{"compound": "LaPd5Al4", "space_group": "P4/mmm, tetragonal", "method": "PET-OMat-S (machine-learned potential)", "Hill shear modulus [GPa]": 38.92, "E_Hill [GPa]": 105.4, "elastic constant C11 [GPa]": 141.7, "elastic constant C12 [GPa]": 107.7, "elastic constant C13 [GPa]": 100.5, "elastic constant C33 [GPa]": 187.9}
{"compound": "Cs5AuAs2", "space_group": "R-3m, rhombohedral", "method": "r2SCAN meta-GGA", "Hill shear modulus [GPa]": 6.04, "E_Hill [GPa]": 16.20, "elastic constant C11 [GPa]": 29.45, "elastic constant C12 [GPa]": 15.37, "elastic constant C13 [GPa]": 6.00}
{"compound": "YInAl2N4", "space_group": "C2/m, monoclinic", "method": "DFT (PBEsol)", "Hill shear modulus [GPa]": 121.6, "E_Hill [GPa]": 304.0, "ν (Hill average)": 0.250, "polycrystalline longitudinal elastic wave velocity vl [km s⁻¹]": 7.793, "S-wave velocity of the polycrystalline material [km s⁻¹]": 4.498}
{"compound": "MnSi", "space_group": "Pm-3m, cubic", "method": "PET-OMat-S (machine-learned potential)", "Hill shear modulus [GPa]": 54.39, "E_Hill [GPa]": 148.9, "elastic constant C11 [GPa]": 223.3, "elastic constant C12 [GPa]": 171.8, "elastic constant C44 [GPa]": 89.31, "ν (Hill average)": 0.369}
{"compound": "Ti8CoPd3", "space_group": "P4/mmm, tetragonal", "method": "MACE-MPA-0 (machine-learned potential)", "Hill shear modulus [GPa]": 51.79, "E_Hill [GPa]": 140.3, "elastic constant C11 [GPa]": 226.1, "elastic constant C12 [GPa]": 112.2, "elastic constant C13 [GPa]": 143.2, "elastic constant C33 [GPa]": 198.4}
{"compound": "ordered Cd0.5Zn0.25Hg0.25Te", "space_group": "Pmm2, orthorhombic", "method": "MACE-MPA-0 (machine-learned potential)", "Hill shear modulus [GPa]": 14.14, "E_Hill [GPa]": 37.60, "maximum phonon frequency at Γ (simulation cell) [1/cm]": 156.7, "ν (Hill average)": 0.329, "polycrystalline longitudinal elastic wave velocity vl [km s⁻¹]": 3.057, "S-wave velocity of the polycrystalline material [km s⁻¹]": 1.542}
{"compound": "RhAg3Cu4", "space_group": "P2/m, monoclinic", "method": "SevenNet-0 (machine-learned potential)", "Hill shear modulus [GPa]": 32.64, "E_Hill [GPa]": 89.81, "ν (Hill average)": 0.376, "polycrystalline longitudinal elastic wave velocity vl [km s⁻¹]": 4.124, "S-wave velocity of the polycrystalline material [km s⁻¹]": 1.839, "θD from the mean sound velocity [K]": 252.5}
{"compound": "TiNi3", "space_group": "R-3m", "method": "PET-OMat-S (machine-learned potential)", "Hill shear modulus [GPa]": 89.17, "E_Hill [GPa]": 232.2, "energy difference ΔE with respect to the I4/mmm phase [meV atom⁻¹]": -47.38, "ν (Hill average)": 0.302, "polycrystalline longitudinal elastic wave velocity vl [km s⁻¹]": 6.283, "S-wave velocity of the polycrystalline material [km s⁻¹]": 3.345}